First-principles data

ZnNiGe$_2$O$_6$ [R3], temperature: 300 by r2SCAN+U (remark: without scattering by spins) → largest principal value of the r2SCAN+U BTE lattice thermal conductivity tensor at 300 K 12.20 W m-1 K-1, r2SCAN+U BTE mean phonon thermal conductivity at 300 K neglecting phonon-isotope scattering 11.62 W m-1 K-1, lattice thermal conductivity along the a axis at 300 K from the Boltzmann transport equation with r2SCAN+U 12.20 W m-1 K-1, b-axis κ$_L$ at 300 K from the phonon BTE with r2SCAN+U 12.20 W m-1 K-1, c-axis lattice thermal conductivity at 300 K from the Boltzmann transport equation with r2SCAN+U 9.77 W m-1 K-1
CuBe$_3$AlO$_5$ [R3m], temperature: 300, grain: 20 by r2SCAN+U → largest principal value of the r2SCAN+U BTE lattice thermal conductivity tensor at 300 K 114.29 W m-1 K-1, r2SCAN+U BTE mean phonon thermal conductivity at 300 K neglecting phonon-isotope scattering 89.69 W m-1 K-1, 4-phonon to total scattering rate ratio τ$_{4ph}$⁻¹/τ$_{tot}$⁻¹ for heat-carrying modes (phonon BTE, r2SCAN+U, 300 K) 4.8 %, Λ$_{50}$ (r2SCAN+U phonon BTE, 300 K) 52.7 nm, lattice thermal conductivity along the a axis at 300 K from the Boltzmann transport equation with r2SCAN+U 114.29 W m-1 K-1, b-axis κ$_L$ at 300 K from the phonon BTE with r2SCAN+U 114.29 W m-1 K-1